## W3CoB3 [Cmcm], neutral Co vacancy, 42-atom cell, from the pure elements
PET-OMat-S (machine-learned potential) results
formation energy: 1.97 eV

## monoclinic SnSc6Se5 [No. 12], neutral V_Se center (site 1 of 3), cell size N_atoms = 36
r2SCAN results
mean outward shift of the defect site's first shell of neighbours: 0.043 Å
largest shift of a host atom: 0.075 Å

## tetragonal Al2ZnSc2(100) surface [No. 127], 9.8-Å-thick slab
LDA results
density of states within about 0.2 eV of the Fermi level: 0.922 states/eV per atom

## orthorhombic RuB2
r²SCAN+SOC results
density of states within about 0.2 eV of the Fermi level: 0.192 states/eV per atom

## monoclinic AlGaNP [No. 8]
HSE06 results
theoretical widest gap near the Fermi level: 0.893 eV
theoretical gap between filled and empty levels: 0.893 eV

## Mn2AuN [R-3m], neutral Au vacancy, 28-atom cell
HSE06 results
density of states within about 0.4 eV of the Fermi level: 0.301 states/eV per atom
spin polarisation near the Fermi level: 37.26 %
net spin moment of the cell: 57.92 μB
largest spin moment on one atom: 3.974 μB

## orthorhombic AlCuZn2Ca2 [No. 63]
PET-MAD-S 1.6 (machine-learned potential) results
bulk modulus: 55 GPa

## Y8GaTe4S3 [R-3m], neutral Y vacancy (3-fold site), 32-atom cell
r²SCAN+SOC results
density of states within about 0.4 eV of the Fermi level: 0.356 states/eV per atom

## tetragonal Ga2In4P3As3 [No. 115]
vdW-DF-C09 results
theoretical widest gap near the Fermi level: 0.249 eV
theoretical gap between filled and empty levels: 0.249 eV

## rhombohedral In4SnMgSe8 [No. 160], neutral Mg_In center (4-fold site), cell size N_atoms = 28
r²SCAN+SOC results
density of states within about 0.4 eV of the Fermi level: 0.177 states/eV per atom

## trigonal HfZnN2(11-20) surface [No. 156], 6.5-Å-thick slab
vdW-DF2 results
electron affinity: 2.30 eV

## tetragonal PrAsO4 [No. 88]
PBEsol+SOC results
net magnetic moment: 0.33 μB/atom

## orthorhombic AlCu5Co2 [No. 25]
PBEsol results
formation energy: 0.01 eV/atom

## monoclinic PtTa2Ge2 [No. 12]
r2SCAN results
bulk modulus: 186 GPa

## rhombohedral Al9Mg5 [No. 166], neutral Mg_Al center (site 1 of 3), supercell of 56 atoms, under magnesium-rich conditions
PBEsol results
formation energy: 0.26 eV

## tetragonal AlRbO2(110) surface [No. 122], 7.9-Å-thick slab
PBEsol results
electron affinity: 1.84 eV

## triclinic NaTePO5 [No. 2], N_O center (site 5 of 5), 1 in every 20 substituted
PBEsol results
net spin moment of the cell: 1 μB
largest spin moment on one atom: 0.368 μB

## LaYIrGa [Amm2], (010) surface, 6.2 Å film
r²SCAN+SOC results
work function: 3.13 eV

## RhCoZnSn [F-43m]
HISS results
density of states within about 0.2 eV of the Fermi level: 0.276 states/eV per atom
spin polarisation near the Fermi level: -2.12 %
largest spin moment on one atom: 1.787 μB

## tetragonal NiMo4Ta5 [No. 123]
r2SCAN results
volume: 16.2 Å³/atom

## tetragonal Al2ZnNi2 [No. 127], neutral Ni_Zn center, 30 atoms per supercell, pure elements as reference
BLYP results
remark: doubtful: it includes the strain energy of another functional's geometry
formation energy: -0.45 eV

## orthorhombic AlZn2NO2 [No. 36], Ga_Al center, 1 in every 6 substituted
r2SCAN results
lattice constant a: 9.485 Å
lattice constant b: 5.541 Å
lattice constant c: 5.180 Å
mean distance from the doped site to its 4 nearest neighbours: 1.895 Å
change in volume per atom: 0.636 %

## rhombohedral AcOH [No. 166], neutral Ac_i center, cell size N_atoms = 24
HSE06 results
theoretical widest gap near the Fermi level: 2.720 eV
theoretical gap between filled and empty levels: 0.000 eV
net spin moment of the cell: 0.999 μB
largest spin moment on one atom: 0.137 μB

## tetragonal GaMoO4 [No. 109]
HSE06 results
net magnetic moment: 0.17 μB/atom

## Al2B5N7 [Cm], neutral N vacancy (site 4 of 4), 42-atom cell, from the pure elements
LDA results
remark: doubtful: it includes the strain energy of another functional's geometry
formation energy: 8.19 eV

## tetragonal AlZnZr2 [No. 139], Ga_Al center, 1 in every 8 substituted
HSE06 results
substitution energy: -0.28 eV

## tetragonal InPd2Hf [No. 123]
r2SCAN results
lattice constant a: 3.367 Å
lattice constant c: 6.390 Å
density: 11.60 g/cm³
mean distance to the nearest neighbour: 2.831 Å
shortest distance between two atoms: 2.792 Å

## monoclinic Ni4Pt3Co2 [No. 12]
PBEsol results
volume: 12.1 Å³/atom

## monoclinic Al5In [No. 10]
r2SCAN results
lattice constant a: 4.158 Å
lattice constant b: 4.090 Å
lattice constant c: 6.533 Å
density: 3.945 g/cm³
mean distance to the nearest neighbour: 2.826 Å
mean distance from In to its 12 nearest neighbours: 2.957 Å

## tetragonal RhTi2(001) surface [No. 139], 19.4-Å-thick slab
HSEsol results
theoretical band gap: 0.00 eV
experimental value: bulk RhTi2 (phase not stated): band gap = 0 eV (a metal, no gap)

## orthorhombic CoZr4(010) surface [No. 72], 12.6-Å-thick slab
PBEsol results
surface energy: 1.58 J/m2

## trigonal Mo3S3Se2Te [No. 156], Sb_Te center, 1 in every 4 substituted
vdW-DF2 results
theoretical gap between filled and empty levels: 0.000 eV